Within HSE06 on r2SCAN geometries, a Zn atom (bonded to 4 O at 1.89 to 2.24 Å) in amorphous In-Zn mixed oxide with a molar In-to-Zn ratio of 1:5 (non-defective cell, melt-quench realization 4) (remark: such values missed their lab check; a learned potential made the glass) is found to have a quadrupole coupling C_Q of ⁶⁷Zn of 32.2 MHz.

Within DFT-PBEsol, the band of the Mo-Cl stretch of Cl bonded to Mo (mixed with the Hf-O stretch of O bonded to Hf and Mo; Hf-O stretch of OH bonded to two Hf; 2 modes per cell) at the reacting site after the step O-H* + MoO2Cl2 → O-MoO2Cl* + HCl on hydroxylated monoclinic HfO2(-111), with 2.3 terminal OH and 2.3 bridging OH per nm² (1.3 nm² cell) (remark: not checked against measurements; the product may have lower forms; less sure, as it couples to atoms that were held) is found to have an infrared intensity (per cell, field normal to the surface) of 110 km/mol.

Within DFT (r2SCAN), an ordered alloy with Mo on 1 of 16 W sites in W [Im-3m] (neutral W15Mo cell of symmetry Pm-3m, in tension along [100], other stresses relaxed) is found to have a transverse strain (perpendicular to the load and to [010], at 1% tensile strain) of -0.3 %, a transverse strain (perpendicular to the load and to [010], at 2.5% tensile strain) of -0.7 %, a transverse strain (perpendicular to the load and to [010], at 5% tensile strain) of -1.3 %, a transverse strain (perpendicular to the load and to [010], at 7.5% tensile strain) of -2.0 %, a transverse strain (perpendicular to the load and to [010], at 10% tensile strain) of -2.7 % and a transverse strain (perpendicular to the load and to [010], at 12.5% tensile strain) of -3.5 %.

a free-standing (001) slab of polar orthorhombic (Pca21) Hf0.5Zr0.5O2 with 6 cation layers (polar axis c, Hf and Zr in alternating planes, 1×2 cell, with 2 OH⁻ on the positive face and 2 H⁺ on the negative face, doped with 1 Mg for Hf and 1 O vacancy per 53 Å² cell, dopants in the outermost cation layer at the negative face) was studied in r2SCAN+rVV10 (remark: not checked against measurements; includes a lasting rearrangement of the host; sensitive to the arrangement of H), where its change on doping in the vacuum-level step (polarization's positive face minus polarization's negative face) equals 0.04 eV.

Within DD-PBE0 on HSE06 geometries, a complex of substitutional indium on the tin site and substitutional fluorine on the oxygen site (In_Sn–F_O) in rutile O2Sn [P42/mnm, tetragonal] (charge +1, spin 1/2, about Cs symmetry, nucleus: Sn with 6 O at 2.05 to 2.08 Å, 4.87 Å from the atom with the most spin, mean of 2 alike) is found to have a net spin on the atom (in its Voronoi cell) of 0.000 electrons.

Rhodium at an interstitial site (Rh_i) in alpha-GaN (charge 0, spin 1/2, about C1 symmetry, nucleus: Ga with 4 N at 1.89 to 2.12 Å and 1 Rh at 2.30 Å, 2.3 Å from the atom with the most spin) was studied in r2SCAN on HSE06 geometries, where its quadrupole coupling eQVzz/h of ⁶⁹Ga equals 41.5 MHz and its net spin on the atom (in its Voronoi cell) equals 0.000 electrons.

Within hybrid DFT (HSE06), a complex of substitutional tin on the indium site and substitutional nitrogen on the oxygen site (Sn_In–N_O) in bixbyite In2O3 (lowest-energy configuration for each charge state) (remark: the pair may not be bound; its two charges lie on unlike sites or axes; not checked against measurements) is found to have a transition level above valence band (+2/+1) of 1.18 eV, a pressure coefficient of the transition level's height above the valence band (+2/+1) of -7 meV/GPa and a pressure coefficient of the transition level's depth below the conduction band (+2/+1) of 45 meV/GPa.

Within DFT (r2SCAN), an O atom (bonded to 1 Ga and 3 Zn at 1.87 to 2.21 Å) in amorphous Ga-Zn oxide (Ga:Zn = 1:2) (defect-free, quenched sample 3) (remark: such values missed their lab check; a learned potential made the glass) is found to have a quadrupole coupling C_Q of ¹⁷O of 5.65 MHz and a field-gradient asymmetry η of 0.60.

Within r2SCAN+rVV10, a surface Ru atom (bonded to 9 Ru, and to C of the adsorbate; 1.2 Å below the adsorbate-free surface's top heavy atom; one of 2 alike) beside intact adsorbed NiCp2 on (0001) face of ruthenium with 25% of its hcp hollows filled by oxygen in a 2×2 superstructure (at a coverage of 0.99/nm²) (remark: partly dissociated, with a bond stretched by over 18%) is found to have a shortest bond length Ru-Ru of 2.59 Å, a longest bond length Ru-Ru of 2.72 Å and a bond length Ru-C (to the adsorbate) of 2.24 Å.

An O atom (bonded to 2 Ga; 2.85 Å from the defect) at an O vacancy holding one H (charge -1; as H on metal; the missing O was bonded to 3 Ga; nearest metals Ga at 1.8 Å, Ga at 1.8 Å, Ga at 2.0 Å, Ga at 3.3 Å and Ga at 3.6 Å) in amorphous In-Ga mixed oxide with a molar In-to-Ga ratio of 1:5 was studied in DFT (r2SCAN) (remark: not checked against measurements; a learned potential made the glass; metals trap two of the electrons, and in HSE06 such forms are almost never as stable as charge +1; without the cell's charged background, about 0.2 eV higher per unit of positive charge; with the core hole its sign may differ), where its initial-state O 1s binding-energy shift (relative to its element's mean in the defect-free film) equals -0.71 eV and its initial-state O 1s binding-energy shift (relative to the same atom without the defect) equals 0.08 eV.

Within hybrid DFT (HSE06), a near-interface V_P at the Al2O3/InP(001) interface, In-terminated (4.9 Å into the InP from interface 2, the lower cation-terminated (001) face of InP against Al2O3, at a site bonded to 4 In) (remark: one site in one model; a metastable level; this method missed its lab check; includes rebonding) is found to have a vertical level above valence band of InP (charge +1 to 0) of 1.66 eV, a relaxation energy after the vertical transition (charge +1 to 0) of 0.52 eV, a vertical level above valence band of InP (charge 0 to +1) of 0.70 eV, a relaxation energy after the vertical transition (charge 0 to +1) of 0.43 eV and a mass-weighted displacement ΔQ between the charge states (+1/0) of 12.8 amu^½ Å.

Within harmonic transition-state theory on RPBE//rev-vdW-DF2, the reaction RuCp2* → Ru(cyclo[CCHCHCHCH])(Cp)* + H* on Al-terminated RuAl(100) precovered with 6.2 CH3 per nm² (surface cell area 1.61 nm²) (remark: may be too fast, as any rise to the separated fragments isn't counted) is found to have a log10 of the reaction probability per collision from the gas (300 °C, if the layer doesn't block it) of -27.5.

an unsupported (0001) film of hexagonal (P-3m1) La2O3, 6 cation layers thick (indexed on a 3.9 × 3.9 × 6.1 Å cell, 2×2 cell, bare, doped with 1 Hf for La and 1 N for O per 53 Å² cell, dopants in the second cation layer) was studied in one-shot HSE06 on r2SCAN+rVV10 orbitals and geometries (remark: not checked against measurements; the k-mesh can miss a band edge), where its ionisation energy (face near the dopants) equals 5.29 eV, its ionisation energy (far face) equals 5.15 eV, its electron affinity (face near the dopants) equals 1.15 eV, its electron affinity (far face) equals 1.00 eV and its computed band gap (counting any surface states) equals 4.14 eV.

In_Si defect near the interface between amorphous SiO2 and the amorphous InGaZnO4 beneath it (within a-SiO2, 5.5 Å beyond interface 1, first shell of 4 O) was studied in TASK (remark: one site in one model; one charge is only metastable; the same calculation in HSE06 missed its lab check), where its transition level above valence band of amorphous InGaZnO4 (0/-1) equals -0.09 eV.

Within r2SCAN+rVV10, the α-quartz SiO2(0001) slab with 9.7 F per nm², in which 2.1 O per nm² had each been exchanged for 2 F (1.44 nm² surface cell) is found to have a highest occupied level of the slab's upper half (relative to vacuum) of -9.61 eV and a lowest unoccupied level of the slab's upper half (relative to vacuum) of -2.06 eV.

Within DFT (r2SCAN), an In atom (with a share of the trapped electrons; neighbours O at 2.07, 2.22, 2.23 and 2.34 Å; H at 1.70 Å; nearest metal Ga at 2.88 Å; 1.7 Å from the defect) at an O vacancy with one H 2.3 Å away (charge -1; as H on metal; the missing O was bonded to 4 In; the metals nearest to the vacant site are Ga at 1.6 Å, In at 2.2 Å, In at 2.3 Å, In at 2.6 Å and In at 3.7 Å) in amorphous In-Ga oxide (In:Ga = 3:1) (remark: such values missed their lab check, which had only other elements; a learned potential made the glass; it may ionize in a larger cell; metals trap two of the electrons, and in HSE06 such forms are almost never as stable as charge +1) is found to have a quadrupole coupling C_Q of ¹¹⁵In of -502 MHz and a field-gradient asymmetry η of 0.45.

The recoil ejection of H from the surface of Si(111), with one H on each top Si atom (kick 50° from the outward normal at a random open azimuth to the H atom, which has 1 H-Si bond to the surface and is outermost, 1.15 nm² cell at 0 K, one trajectory after a recoil of 4.932 eV) was studied in r2SCAN molecular dynamics, where its rise of the H (at 3.13 fs) equals 0.53 Å, its rise of the H (at 8.26 fs) equals 1.00 Å, its rise of the H (at 16.69 fs) equals 1.51 Å, its rise of the H (at 27.03 fs) equals 2.02 Å, its rise of the H (at 38.65 fs) equals 2.52 Å and its rise of the H (at 50.87 fs) equals 3.02 Å.

HF-induced cleavage of the Si-C bond of Si(OH)3-CF3 in water (cluster model of an as-deposited or plasma-treated low-k film) (3 added explicit waters, c(etchant) = 1 mol/L, along the associative path) was studied in LC-ωPBE-D3(BJ)/SMD//B3LYP-D4 (remark: this method missed its lab check; the change with temperature is unreliable), where its log10 of the Eyring rate per bond in s⁻¹ (80 °C, 1 mol/L of etchant) equals -2.3.

Within DFT (r2SCAN), an O atom (bonded to 3 In and 1 Zn; 3.37 Å from the defect) at an O vacancy (charge 0; the missing O was bonded to 1 In and 2 Zn; nearest metals Zn at 1.7 Å, Zn at 1.8 Å, In at 1.8 Å, In at 3.2 Å and Ga at 3.5 Å) in amorphous phase of In-Ga-Zn-O with 3:1:2 cation stoichiometry (remark: not checked against measurements; a learned potential made the glass; with the core hole its sign may differ) is found to have an initial-state O 1s binding-energy shift (relative to its element's mean in the defect-free film) of -0.24 eV and an initial-state O 1s binding-energy shift (relative to the same atom without the defect) of -0.08 eV.

An O atom (bonded to 1 Ge at 1.73 Å and 1 Hf at 2.00 Å with an angle of 171°; 3.7 Å from the defect's centre; 0.8 Å into the amorphous HfO2 from the interface) at a Ge dangling bond (backed by three Ge) (charge -1; 0.2 Å into the Ge from the interface) in a stack of HfO2/Ge(001) was studied in hybrid DFT (HSE06) (remark: one small model of the interface), where its intrinsic-atomic-orbital (IAO) charge of O (ground state) equals -0.81 e.

the reaction Co(PF3)4* → Co(PF3)3* + PF3* on Co(0001) was studied in optB88-vdW//rev-vdW-DF2 (remark: the same calculation in rev-vdW-DF2 missed its lab check), where its activation barrier from the adsorbed reactant equals 0.60 eV.

A freestanding [0001]-oriented nanowire, 0.82 nm in diameter, of Al3Pd2 [P-3m1, trigonal] (longitudinal transport at 300 K, one 17-atom Al10Pd7 unit per period) was studied in PBEsol + non-self-consistent spin-orbit coupling on rescaled r2SCAN geometries (remark: not checked against measurements), where its ballistic conductance equals 4.16 G₀, its ballistic conductance per cross-sectional area equals 0.618 ×10¹⁵ S/m², its ratio to the bulk's ballistic conductance per area equals 1.38 and its ratio to the bulk's conductivity (at the same constant relaxation time) equals 0.930.

A complex of substitutional germanium on the gallium site and substitutional iron on the gallium site (Ge_Ga–Fe_Ga) in β-Ga2O3 (charge 0, spin 2, on the Ga site with 4 O at a mean 1.84 Å and the Ga site with 6 O at a mean 2.00 Å, about C1 symmetry, nucleus: O with 2 Ga at 1.81 Å and 1 Fe at 2.00 Å, 2.0 Å from the atom with the most spin) was studied in PBEsol on HSE06 geometries, where its isotropic ¹⁷O hyperfine coupling a equals -15.5 MHz, its axial ¹⁷O hyperfine coupling b (A∥ = a + 2b) equals -1.21 MHz, its quadrupole coupling eQVzz/h of ¹⁷O equals 5.68 MHz and its net spin on the atom (in its Voronoi cell) equals 0.092 electrons.

Within PBEsol on HSE06 geometries, Si on Al's site next to a vacancy of Al in wurtzite AlN [P63mc] (charge -1, spin 1/2, about C1 symmetry) is found to have a net spin on all the Al atoms of 0.03 electrons, a net spin on all the N atoms of 0.97 electrons and a net spin on all the Si atoms of 0.00 electrons.

Within rev-vdW-DF2, CH3Cl* → CH3* + Cl* on the Al-terminated NiAl(100) surface (remark: this method missed its lab check) is found to have an activation barrier from the adsorbed reactant of 0.25 eV and an energy of the transition state relative to the gas-phase reactant of -0.24 eV.

Within G0W0@ωB97X-D3(BJ)//ωB97X-D3(BJ), gaseous Cr(CO)4(OH2) (name: aquatetracarbonylchromium) (remark: not checked against measurements) is found to have a binding energy of occupied level 13 (counted from the highest, with levels of like energy grouped) of 18.4 eV, a binding energy of occupied level 14 (counted from the highest, with levels of like energy grouped) of 18.9 eV, a binding energy of occupied level 15 (counted from the highest, with levels of like energy grouped) of 21.2 eV, a binding energy of occupied level 16 (counted from the highest, with levels of like energy grouped) of 33.5 eV and a binding energy of occupied level 17 (counted from the highest, with levels of like energy grouped) of 34.3 eV.

Si-H bond breaking by aqueous OH⁻ etchant on silicon (SiH(SiH3)(OH)-H cluster model) (with 3 extra explicit water molecules and 1 M etchant, via an associative route other than the lowest route identified) was studied in PBE0-D3(BJ)/SMD//B3LYP-D4 (remark: this method missed its lab check), where its Gibbs energy barrier at 25 °C (largest rise from the reactants or any minimum reached first) equals 53.6 kJ/mol.

Within transition-state theory on RPBE with r2SCAN+rVV10's prefactor, a single Cr adatom at a close-packed step of Pt(100) (remark: the same calculation in r2SCAN+rVV10 missed its lab check on barriers) is found to have a rate per path of hopping along the step's foot (25 °C) of 270 s⁻¹, a rate per path of hopping along the step's foot (100 °C) of 32000 s⁻¹, a rate per path of hopping along the step's foot (250 °C) of 7.2e+06 s⁻¹ and a rate per path of hopping along the step's foot (400 °C) of 1.5e+08 s⁻¹.

a single F-for-O substitution in an amorphous oxide with cation composition In:Ga:Zn = 4:2:3 (oxygen site, original nearest neighbors: Zn 1.94 Å, In 2.12 Å, In 2.24 Å, In 2.28 Å) was studied in DFT (r2SCAN) (remark: a learned potential made the glass; not checked against measurements; one site in one model), where its Fermi level, counted upwards from the conduction band minimum, at which the ion takes two electrons and parts into a neutral O vacancy and a distant ion (charge +1) equals 0.71 eV.

The reaction Ge-O + HBr → Ge-Br + H-O of one molecule with one Ge-O bond in amorphous GeO2 (at one 1.76 Å bond picked as typical, with the attacked Ge bonded to 4 O, and the leaving O to 2 Ge at an angle of 116° to the bond) was studied in transition-state theory on r2SCAN+rVV10 (remark: not checked against measurements; a learned potential made the glass; the highest of 2 saddles; rough, as the saddle's unstable mode wasn't resolved; the attacked bond doesn't fully break; no tunnelling or back reaction), where its log10 of the prefactor in s⁻¹ (including the zero-point term, 25 °C) equals 10.8, its log10 of the rate constant in s⁻¹ (once the molecule is beside the bond, 400 °C) equals 7.2, its log10 of the rate per bond in s⁻¹ (in equilibrium with the gas at 1 bar, 400 °C) equals 0.1, its log10 of the prefactor in s⁻¹ (including the zero-point term, 400 °C) equals 11.4, its log10 of the rate constant in s⁻¹ (once the molecule is beside the bond, 900 °C) equals 9.2 and its log10 of the rate per bond in s⁻¹ (in equilibrium with the gas at 1 bar, 900 °C) equals 2.2.

Within HSE06 on r2SCAN+rVV10 geometries, Mg/Mo co-doped rocksalt GaN with 12.5% Mg and 4.17% Mo on the cation sites (0 GPa, Ga40Mg6Mo2N48 quasirandom supercell, single configuration) (remark: the same calculation in r2SCAN+rVV10 missed its lab check) is found to have an energy relative to the wurtzite phase of 688.8 meV per formula unit.

An N atom (in C6H18N3Si; bonded to 2 C and Si, and to Si of the surface; N-C 1.49 to 1.50 Å, N-Si 2.02 Å, N-surface Si 1.81 Å) of reacted SiH(NMe2)3 (split into C6H18N3Si (on N and Si) and H (on N)) on clean (0001) surface of β-Si3N4 (at a coverage of 0.67/nm²) was studied in r2SCAN+rVV10 (remark: the surface is metastable, as it has a lower form; other products may be lower), where its height above the adsorbate-free surface's top heavy atom equals 1.3 Å.